Calculated properties

1. GeH$_4$ on freestanding 1L-WSe$_2$, coverage 0.66 per nm², intact: HSE06-D3//r2SCAN+rVV10 (remark: not checked against measurements) E$_{ads}$ (negative for stable adsorption) -0.34 eV
2. atomic N adsorbed on bare α-quartz SiO2(0001), closed by siloxane bridges, coverage 0.70 per nm²: rev-vdW-DF2//r2SCAN+rVV10 (remark: not checked against measurements; at best metastable, as a reacted form is lower in r2SCAN+rVV10) E$_{ads}$ (negative for stable adsorption) -0.07 eV, E$_{ads}$ (vs. ½ N$_2$) 5.09 eV
3. SiCl$_3$F adsorbed on Si-terminated t-MoSi$_2$(112): r2SCAN+rVV10//rev-vdW-DF2 (remark: the same calculation in rev-vdW-DF2 missed its lab check) adsorption energy (negative values indicate binding) -0.40 eV, formation energy referenced to gas-phase HF, SiH$_4$, HCl and H$_2$ -4.27 eV
4. RuO$_2$ adsorbed on Ru(0001) already carrying 15.7 Si adatoms per square nanometre, 1.02 nm² cell: rev-vdW-DF2 (remark: this method missed its lab check on clean surfaces; the layer is metastable) adsorption energy (negative values indicate binding) -6.35 eV, adsorption energy relative to that on the clean surface (positive = destabilized) -1.32 eV
5. AlMe3 adsorbate on Si(100)-(2×1) with every dimer atom carrying one Br, coverage 0.85 per nm², intact: RPA@PBEsol//r2SCAN+rVV10 (remark: not checked against measurements; counts from the monomer, though the vapour can be largely dimers; at best metastable, as a reacted form is lower in r2SCAN+rVV10) E$_{ads}$ (negative for stable adsorption) -0.31 eV
6. HCN adsorbed on the Al/Rh-terminated RhAl(110) surface: optB88-vdW//rev-vdW-DF2 (remark: the same calculation in rev-vdW-DF2 missed its lab check) adsorption energy (negative values indicate binding) -1.20 eV, formation energy w.r.t. CH$_4$(g) + NH$_3$(g) + H$_2$(g) 1.90 eV
7. TiBr4 adsorbed on bare anatase TiO2(101), coverage 0.86 per nm², intact: rev-vdW-DF2//r2SCAN+rVV10 (remark: not checked against measurements) E$_{ads}$ (negative for stable adsorption) -1.28 eV
8. Al(CH$_3$CH(CH$_2$)CH$_3$)3* on Al-terminated Al$_3$Ta(110): r2SCAN+rVV10//rev-vdW-DF2 (remark: the same calculation in rev-vdW-DF2 missed its lab check; some starts fell apart, so it may be short-lived) adsorption energy (negative values indicate binding) -1.31 eV, formation energy relative to Al(s), CH$_4$(g) and H$_2$(g) 7.46 eV
9. Ti(OMe)4 adsorbed on bare RuAl(110), coverage 1.00 per nm², intact: vdW-DF2 (remark: the same calculation in r2SCAN+rVV10 missed its lab check; counts from the monomer, though the vapour can be largely dimers) E$_{ads}$ (negative for stable adsorption) -1.63 eV
10. acetone adsorbed on bare NiSi(010), in the setting Pnma, whose b is the shortest axis, coverage 0.89 per nm², intact: vdW-DF2 (remark: not checked against measurements; the thin slab distorts; the surface is metastable, as it has a lower form) E$_{ads}$ (negative for stable adsorption) -1.55 eV
11. acetone adsorbed on 4H-SiC(0001), with one OH on each top Si atom, coverage 1.02 per nm², intact: rev-vdW-DF2//r2SCAN+rVV10 (remark: not checked against measurements; an idealized termination) E$_{ads}$ (negative for stable adsorption) -0.37 eV
12. N2H4 adsorbed on bare Ge(100), with buckled dimers (p(2×2)), coverage 0.78 per nm², intact: ωB97M-V//r2SCAN+rVV10 (remark: the same calculation in r2SCAN+rVV10 missed its lab check) E$_{ads}$ (negative for stable adsorption) -1.44 eV
13. NH2 adsorbed on fluorinated monoclinic HfO2(001), with 7.6 bridging F per nm², coverage 0.95 per nm², intact: ωB97M-V//r2SCAN+rVV10 (remark: not checked against measurements; one of several forms of this termination; the surface is metastable, as it has a lower form) E$_{ads}$ (negative for stable adsorption) -1.34 eV
14. AlHF$_2$ adsorbed on the Al/Ni-terminated NiAl(110) surface: optB88-vdW//rev-vdW-DF2 (remark: the same calculation in rev-vdW-DF2 missed its lab check) adsorption energy (negative values indicate binding) -1.85 eV, formation energy relative to Al(s), HF(g) and H$_2$(g) -4.34 eV
15. ZnMe2 adsorbed on bare W(110), coverage 0.88 per nm², intact: vdW-DF2 (remark: the same calculation in r2SCAN+rVV10 missed its lab check; at best metastable, as a reacted form is lower in r2SCAN+rVV10) E$_{ads}$ (negative for stable adsorption) -0.62 eV
16. CH$_3$C(CH$_2$)OH adspecies on the Si termination of CoSi$_2$(111): rev-vdW-DF2 (remark: this method missed its lab check) adsorption energy (negative values indicate binding) -0.81 eV, formation energy w.r.t. CH$_4$(g) + H$_2$O(g) + H$_2$(g) 2.53 eV